Computed values

0°-aligned WSe₂/WSe₂ bilayer with both layers on AbA sites, biaxially strained by -2%, stacking written from the bottom layer up, anion sites capitalized
functional: HSE06-D3(BJ) on r2SCAN+rVV10 geometries
remark: not checked against measurements; sensitive to the layer spacing, which this method didn't relax
energy relative to AbA BcB stacking: 131.91 meV per unit cell

a-SiO₂ with a surface OH coverage of 4.1 per nm², reaction O-H* + Ru(PhEt)(Et-chd) → O-Ru(PhEt)(Et-chd·H)* (Ru(PhEt)(Et-chd) = (1-ethyl-1,4-cyclohexadiene)(ethylbenzene)ruthenium) at a full inhibitor layer of butylphosphonic acid (bound by BuPO3H2 + OH* → PC4H10O3* + H2O; 3.4 per nm²), 1.45 nm² supercell
functional: rev-vdW-DF2//r2SCAN+rVV10
remark: not checked against measurements; a structure isn't fully relaxed; from a constrained structure, not a true saddle; one patch of a glass that a learned potential made; the slab has a lower form
transition-state energy (relative to the separated reactants): 5.91 eV
activation barrier (from the adsorbed state): 6.78 eV
shift of the transition-state energy by the inhibitor (inhibited less uninhibited surface, each at its best site): 6.55 eV

amorphous GaZnO_x (Ga/Zn = 1/2), O atom (bonded to 2 Ga and 1 Zn; 3.92 Å from the defect) at interstitial H (charge +1; as a hydroxyl; nearest metals Ga at 2.4 Å, Zn at 2.5 Å, Zn at 2.5 Å, Zn at 2.6 Å and Zn at 2.8 Å)
functional: r2SCAN
remark: not checked against measurements; a learned potential made the glass; includes a lasting rearrangement of the glass; without the cell's charged background, about 0.2 eV higher per unit of positive charge; with the core hole its sign may differ
initial-state O 1s binding-energy shift (relative to its element's mean in the defect-free film): -0.07 eV
initial-state O 1s binding-energy shift (relative to the same atom without the defect): 0.10 eV

cyclo[C(CH₂CH₃)CH₂CHCHCHCH](ads) on Mo(321)
functional: rev-vdW-DF2
shortest bond from adsorbate C to surface Mo: 2.22 Å
shortest bond from adsorbate H to surface Mo: 1.93 Å
longest C-C bond length within the adsorbate: 1.53 Å
C-H bond length within the adsorbate: 1.23 Å

p(2×2) asymmetric-dimer reconstruction of clean Si(100), Cl atom (bonded to Al, and to Si of the surface; one of 2 alike) of intact adsorbed AlMeCl2, at a coverage of 0.85/nm²
functional: r2SCAN+rVV10
remark: at best metastable, as a reacted form is lower
bond length Cl-Al: 2.33 Å
bond length Cl-Si (to the surface): 2.36 Å
height above the adsorbate-free surface's top heavy atom: 1.8 Å

W in Im-3m, P trapped at a vacancy, P next to 14 W
functional: r2SCAN
vibrational energy ħω of P in the fixed host (lowest of three modes): 18 meV
vibrational energy ħω of P in the fixed host (middle of three modes): 18 meV
vibrational energy ħω of P in the fixed host (highest of three modes): 18 meV

HNEt2 adsorbed on bare Co(0001), molecular adsorbate, areal density 1.19 nm⁻²
functional: rev-vdW-DF2
shortest bond from adsorbate N to surface Co: 2.14 Å

cleavage of the AlCl–Br bond in gas-phase AlClBr
functional: B2GP-PLYP-D3(BJ)//ωB97X-D3(BJ)
remark: not checked against measurements
bond dissociation energy at 0 K: 2.34 eV

copper oxide Cu₂O in Pn3̄m, No. 224, Li interstitial migration, path: the lowest for long-range travel, charge +1
functional: r2SCAN
remark: not checked against measurements
lowest principal value of the saddle's elastic dipole less the ground state's orientation average (positive if it expands the crystal): 1.7 eV
middle principal value of the saddle's elastic dipole less the ground state's orientation average (positive if it expands the crystal): 2.6 eV
highest principal value of the saddle's elastic dipole less the ground state's orientation average (positive if it expands the crystal): 4.9 eV

amorphous InGaO_x (In/Ga = 1/1), H atom (of a hydroxyl; nearest O at 0.980 and 2.09 Å; its O has Ga at 1.89 Å (which has 4 O), In at 2.30 Å (6 O), In at 2.46 Å (5 O)) at interstitial H (charge -1; as a hydroxyl; nearest metals Ga at 2.4 Å, In at 2.6 Å, In at 2.7 Å, Ga at 2.8 Å and Ga at 2.9 Å)
functional: LAK on r2SCAN geometries
remark: such values missed their lab check, which had only other elements; a learned potential made the glass; the structure isn't a minimum in HSE06; metals trap two of the electrons, and in HSE06 such forms are almost never as stable as charge +1; includes a lasting rearrangement of the glass
quadrupole coupling C_Q of ²H: 0.254 MHz
field-gradient asymmetry η: 0.06

reaction Ru(cymene)(tmm)* → Ru(cymene)* + tmm* on Ru(0001), cymene: p-cymene, tmm: trimethylenemethane
functional: rev-vdW-DF2
remark: this method puts whole depositions too far uphill
reaction energy (each species adsorbed separately): -2.98 eV

Ti-for-Se substitution in a freestanding 1T-phase PtSe₂ monolayer
functional: HSE06
remark: depends on the cell's size; the same atoms are lower as another defect; a hybrid suits the metal reservoir poorly; a lower bound, as the guest's own compounds aren't counted; not checked against measurements
formation energy when neutral (Pt-rich, with Ti from hcp Ti): -0.14 eV
formation energy when neutral (Se-rich, with Ti from hcp Ti): 0.63 eV

monoclinic HfO₂, C–C defect pair (C_{O}–C_{O}), charge -1, spin 1/2, on the O site with 4 Hf at a mean 2.20 Å and the O site with 3 Hf at a mean 2.08 Å, about C1 symmetry, nucleus: C with 1 C at 1.47 Å and 3 Hf at 2.14 to 2.23 Å, part of the defect and with the most spin
functional: r2SCAN on HSE06 geometries
net spin on the atom (in its Voronoi cell): 0.408 electrons

interstitial Cl inside the layer in free-standing monolayer BiOCl
functional: r2SCAN+rVV10
remark: the same atoms are lower as another defect; not checked against measurements
binding energy of the free neutral atom to the sheet (positive if bound): -3.53 eV

aqueous [MoO(OH)2(H2O)3]⁺, distorted octahedral, doublet
functional: B3LYP-D4/C-PCM with no outer waters
highest harmonic wavenumber: 3818 cm-1

a-In–Ga–Zn–O with cation ratio In:Ga:Zn = 4:2:3, O vacancy holding one H (charge 0; as H on metal; the missing O was bonded to 2 In and 1 Zn; nearest metals In at 1.8 Å, Zn at 2.0 Å, In at 2.2 Å, In at 3.5 Å and Ga at 3.5 Å)
functional: r2SCAN
remark: not checked against measurements; a learned potential made the glass; it may ionize in a larger cell; this form is never the stable one in HSE06
standard deviation of the whole ESR pattern from In, Ga and H hyperfine splittings: 279.0 mT
standard deviation of the whole ESR pattern from In, Ga and H hyperfine splittings (without the nucleus that adds most): 132.7 mT
participation ratio of the spin (as a share of a cell of about 170 atoms): 0.053

4H-SiC(0001):H (one H on every first-layer Si), F atom (bonded to Si of the surface; accepting an H bond from F) of reacted XeF2 (split into Xe (with no bond to the surface), HF (with H from the slab, with no bond to the surface) and F (on Si)), at a coverage of 1.02/nm²
functional: PBEsol ΔSCF on r2SCAN+rVV10 geometries
remark: its lab check passed, but had no case like this; other products may be lower
core-level F 1s binding energy (from the vacuum level of the adsorbate-free surface, calibrated to one measured line): 691.26 eV

delta-AuSn in P6₃/mmc, No. 194, (112̄0) surface orientation, [0001] transport direction, no grain boundaries, purely diffuse surface scattering
functional: r2SCAN + a Boltzmann size-effect model
remark: not checked against measurements; its bulk resistivity comes from a calculation that missed its lab check
thin-film resistivity at 295 K (5 nm thick): 29.4 μΩ cm
thin-film resistivity at 295 K (10 nm thick): 21.5 μΩ cm
thin-film resistivity at 295 K (20 nm thick): 17.3 μΩ cm

amorphous InGaZnO4 with 6.9 OH per nm², reaction O-GaMe2* + H2O → O-GaMe(OH)* + CH4 (co-reactant's ligand exchange; following O-H* + GaMe3 → O-GaMe2* + CH4; the grafted Ga is bonded to two O of the surface), 1.16 nm² cell
functional: rev-vdW-DF2//r2SCAN+rVV10
remark: r2SCAN+rVV10 missed its lab check on barriers; a lower path may exist; one patch of a glass that a learned potential made; other bonds change too; the barrier may be largely the molecule's release from another site
activation barrier (from the adsorbed state): 1.39 eV
transition-state energy (relative to the separated reactants): 0.54 eV
reverse barrier (from the adsorbed products): 1.42 eV

interstitial H in a non-crystalline In-Ga-Zn mixed oxide (In:Ga:Zn = 5:1:6 by moles of metal), number of atoms: 162, sample index: 2
functional: HSE06 (relaxed in HSE06)
remark: a learned potential made the glass; not checked against measurements; the RPA puts such levels lower in energy
transition level below conduction band (+1/-1, between each charge's most stable site, counting only the hydride at -1): -0.85 eV
transition level below conduction band (+1/-1, between each charge's most stable site): -0.51 eV

rhodium silicide Rh₅Si₃ in Pbam, No. 55, at the r2SCAN equilibrium geometry, lattice constants ordered c < a < b
functional: PBEsol
ballistic conductance per area (across the (111) plane): 0.425 ×10¹⁵ S/m²

gas-phase reaction Sn(NEtMe)4 → SnH(NEtMe)3 + MeN=CHMe
functional: PBE0-D3(BJ)
magnitude of the transition state's imaginary frequency: 768 cm-1
C-H distance in the transition state (breaking bond): 1.776 Å
Sn-N distance in the transition state (breaking bond): 2.266 Å
Sn-H distance in the transition state (forming bond): 1.956 Å

CH3I adsorbed on Ir(111)
functional: rev-vdW-DF2
shortest bond from adsorbate I to surface Ir: 2.65 Å
C-H bond length within the adsorbate: 1.09 Å
C-I bond length within the adsorbate: 2.18 Å

wurtzite AlN, S-for-N substitution (S_{N}), ground-state structure at each charge state q
functional: HSE06
remark: not checked against measurements
lowest principal value of the elastic dipole (positive if it expands the crystal) (charge +1, Fermi level at the valence band top): 13.1 eV
middle principal value of the elastic dipole (positive if it expands the crystal) (charge +1, Fermi level at the valence band top): 13.1 eV
highest principal value of the elastic dipole (positive if it expands the crystal) (charge +1, Fermi level at the valence band top): 21.1 eV